We ran PET-OMAD-S (machine-learned potential) on ZnWO₄ in P1 and found that its relative energy vs. P2/c ordering is 100.9 meV/atom. When GaTaO₄ in Pnc2 is calculated with HSE06 hybrid DFT, the relative energy vs. P2/c ordering is 26.92 meV/atom. We ran DFT-LDA on Nb2AlGa in C2/c (remark: doubtful: it includes the strain energy of another functional's geometry) and found that its relative energy vs. P2/c ordering is 2.341 meV/atom. We ran DFT-LDA on CoNiAlSi₂ in Cm (remark: doubtful: it includes the strain energy of another functional's geometry) and found that its relative energy vs. P2/c ordering is 4.232 meV/atom. We ran DFT-LDA on PtMoO4 in P-1 (remark: doubtful: it includes the strain energy of another functional's geometry) and found that its relative energy vs. P2/c ordering is 13.64 meV/atom. We ran r2SCAN meta-GGA on InNbO₄ in P2₁2₁2 and found that its relative energy vs. P2/c ordering is 86.13 meV/atom. We ran RPA@r²SCAN on ScTaO4 in Pnc2 and found that its relative energy vs. P2/c ordering is 19.75 meV/atom.